Calculated properties

- interface between VN and SiGe(001): r2SCAN with HSE06 band edges (remark: this method failed its lab check) electron barrier 0.87 eV, hole barrier 0.16 eV
- amorphous Al0.6Si0.4O1.24N0.31 on 4H-SiC: r2SCAN with hybrid band edges (remark: a learned potential made the glass) hole barrier 2.038 eV
- tetragonal TlInSe$_2$(211) deposited on rock-salt MgO(100): r2SCAN+rVV10 with HSE06 band edges valence offset (film less substrate) 2.25 eV
- P63/mmc V2AlC(0001) on P-3m1 ThCu2P2(0001): r2SCAN+rVV10 (remark: this method failed a lab check: work of separation) work of separation 3.08 J/m²